gas-phase dissociation BCl3(NMe3) → BCl2(NMe3) + Cl by CCSD(T)//ωB97X-D3(BJ) (remark: not checked against measurements) => 0 K bond dissociation energy 4.95 eV
the gas-phase dissociation TaF4(NiPr2) → TaF3(NiPr2) + F by ωB97M-V//ωB97X-D3(BJ) (remark: not checked against measurements) => 0 K bond dissociation energy 6.01 eV
the gas-phase dissociation SnMe3(NSi2H6) → SnMe3 + NSi2H6 by CCSD(T)//ωB97X-D3(BJ) (remark: not checked against measurements) => 0 K bond dissociation energy 3.91 eV
isolated pyridine adduct SbCl₃(py) with one Cl atom split off to give SbCl₂(py), py: pyridine by CCSD(T)//ωB97X-D3(BJ) (remark: not checked against measurements) => 0 K bond dissociation energy 3.46 eV
unimolecular decomposition of LaCl₂(NiPr₂)(g) to LaCl(NiPr₂)(g) and Cl(g) by PBE0-D3(BJ)//ωB97X-D3(BJ) (remark: not checked against measurements) => 0 K bond dissociation energy 5.29 eV
the gas-phase dissociation AlCl2(hmds) → AlCl(hmds) + Cl, hmds: bis(trimethylsilyl)amido by B2GP-PLYP-D3(BJ)//ωB97X-D3(BJ) (remark: not checked against measurements) => 0 K bond dissociation energy 5.11 eV
reaction AsCl₂(NiPr₂)(g) → AsCl₂(g) + NiPr₂(g) by B2GP-PLYP-D3(BJ)//ωB97X-D3(BJ) (remark: not checked against measurements) => 0 K bond dissociation energy 2.61 eV
gas-phase dissociation CoCp(thf) → Co(thf) + Cp, thf: tetrahydrofuran by PBE0-D3(BJ)//ωB97X-D3(BJ) (remark: not checked against measurements) => 0 K bond dissociation energy 3.28 eV
gas-phase dissociation Ti(tBu)(OMe)3 → Ti(OMe)3 + tBu by r²SCAN-D4//ωB97X-D3(BJ) (remark: not checked against measurements) => 0 K bond dissociation energy 2.03 eV
gas-phase dissociation Sc(NH2)(OEt)2 → Sc(OEt)2 + NH2 by ωB97M-V//ωB97X-D3(BJ) (remark: not checked against measurements) => 0 K bond dissociation energy 4.26 eV
unimolecular decomposition of TeCl(NiPr₂)(g) to Te(NiPr₂)(g) and Cl(g) by ωB97M-V//ωB97X-D3(BJ) (remark: not checked against measurements) => 0 K bond dissociation energy 2.74 eV
gas-phase dissociation MnCp(CO)(PH3) → MnCp(CO) + PH3 by ωB97M-V//ωB97X-D3(BJ) (remark: not checked against measurements; a ground state's spin is unsure) => 0 K bond dissociation energy 0.58 eV
gas-phase dissociation AlCl3(NMe3) → AlCl2(NMe3) + Cl by CCSD(T)//ωB97X-D3(BJ) (remark: not checked against measurements) => 0 K bond dissociation energy 5.41 eV
the gas-phase dissociation Fe(dmbd)(CO)3 → Fe(CO)3 + dmbd, dmbd: 2,3-dimethylbutadiene by PBE0-D3(BJ)//ωB97X-D3(BJ) (remark: not checked against measurements; the double hybrid and the other functionals disagree) => 0 K bond dissociation energy 2.39 eV
gas-phase dissociation SiMe2F(NHSiMe3) → SiMe2(NHSiMe3) + F by CCSD(T)//ωB97X-D3(BJ) (remark: not checked against measurements) => 0 K bond dissociation energy 6.97 eV
gas-phase dissociation Nb(iPr)F4 → Nb(iPr)F3 + F by B2GP-PLYP-D3(BJ)//ωB97X-D3(BJ) (remark: not checked against measurements) => 0 K bond dissociation energy 5.40 eV
gas-phase dissociation Pt(OH)(hfac) → Pt(hfac) + OH, hfac: hexafluoroacetylacetonato by r²SCAN-D4//ωB97X-D3(BJ) (remark: not checked against measurements) => 0 K bond dissociation energy 3.66 eV
gas-phase dissociation V(SiMe3)Cl3 → VCl3 + SiMe3 by B2GP-PLYP-D3(BJ)//ωB97X-D3(BJ) (remark: not checked against measurements; spin-contaminated) => 0 K bond dissociation energy 1.63 eV
gas-phase dissociation Se(NH2)(OtBu) → Se(OtBu) + NH2 by PBE0-D3(BJ)//ωB97X-D3(BJ) (remark: not checked against measurements) => 0 K bond dissociation energy 2.51 eV
gas-phase dissociation CrO2(NMe2)2 → CrO2(NMe2) + NMe2 by ωB97M-V//ωB97X-D3(BJ) (remark: not checked against measurements; the double hybrid and the other functionals disagree) => 0 K bond dissociation energy 2.11 eV
gas-phase dissociation Nb(O)HEt2 → Nb(O)HEt + C2H5 by B2GP-PLYP-D3(BJ)//ωB97X-D3(BJ) (remark: not checked against measurements) => 0 K bond dissociation energy 2.86 eV
gas-phase SeH(hmds) → SeH + hmds, hmds: bis(trimethylsilyl)amido by PBE0-D3(BJ)//ωB97X-D3(BJ) (remark: not checked against measurements) => 0 K bond dissociation energy 2.51 eV
gas-phase dissociation Ti(OtBu)4 → Ti(OtBu)3 + OtBu by r²SCAN-D4//ωB97X-D3(BJ) (remark: not checked against measurements) => 0 K bond dissociation energy 4.27 eV
gas-phase dissociation Fe(C2Me2)(CO)4 → Fe(C2Me2)(CO)3 + CO, C2Me2: 2-butyne by PBE0-D3(BJ)//ωB97X-D3(BJ) (remark: not checked against measurements) => 0 K bond dissociation energy 0.76 eV